Computed values

[SevenNet-0 (machine-learned potential)] V2RuIrRh8 (C2/m), +2.4% shear strain between [100] and [010]: elastic strain energy = 2.280 meV atom⁻¹, shear stress component = 2.174 GPa
[DFT-r2SCAN] LaMgPS (R-3m): volume per atom = 25 A^3/atom
[DFT-PBEsol] HfZrSbP (P-6m2): formation enthalpy = -1.1 eV/atom
[DFT-r2SCAN] Cu2ZnGeTe4 (I-4), at 3 gigapascals: cell length a = 5.925 angstrom, c lattice constant = 11.79 angstrom, calculated density = 6.221 g/cm^3, average nearest-neighbour interatomic distance = 2.537 angstrom, shortest Cu–neighbor distance in the first coordination shell = 2.512 angstrom, maximum first-shell bond length around copper = 2.535 angstrom; vs observed: Cu2ZnGeTe4 (stannite, I-42m) at ambient pressure: density 6.067 g/cm³ (300 K, X-ray)
[SOGGA11] VP (I41md): computed energy band gap = 0.0 eV
[DFT-PBEsol] MoRuIrO6 (P3m1), -3.6% (0001) biaxial strain: computed energy band gap = 0.0 eV
[HSEsol] stannite-type Cu2CdSnTe4: computed energy band gap = 0.6 eV
[DFT (LDA)] MnPd4 (P-1), uniaxial strain ε = -0.5% along [010]: net magnetization = 0.0 μB per atom